Calculated properties

Cu2S2TeZr (space group C2/m)
functional: r2SCAN-L
remark: doubtful: it includes the strain energy of another functional's geometry
mixing energy relative to Cu2ZrTe3 and Cu2ZrS3 in the C2/m structure: 25.08 meV atom⁻¹